Computed values

At the RPBE level, the Mg3Ag (0001) surface (space group P63/mmc, No. 194) shows an adsorption energy of Cl by RPBE of -1.69 eV, an adsorption energy of OH by RPBE of -1.51 eV and an adsorption energy of Cl less that of OH by RPBE of -0.18 eV.

According to DFT (r2SCAN), LuSc2SbO7 (space group Cmcm, No. 63) has a shear modulus of 108 GPa and a Young's modulus of 271 GPa.

According to DFT (r2SCAN), the RuIr2Ge7 (111) surface (space group I4/mmm, No. 139) has a work function of 4.49 eV.

According to DFT (r2SCAN), CuTi19N20 (space group Imma, No. 74) has a density of 5.48 g/cm³, a cohesive energy of 6.54 eV/atom and a states at Fermi level of 0.36 per eV per atom.